Task: estimate the r²SCAN result for N trapped at a vacancy of Mo in MoP in P-6m2 (N next to 3 P and 1 Mo).
Answer: shortest nitrogen-phosphorus distance 1.79 Å, shortest nitrogen-molybdenum distance 2.17 Å and d(N–V_Mo) with the vacancy at the nearest ideal Mo site 1.17 Å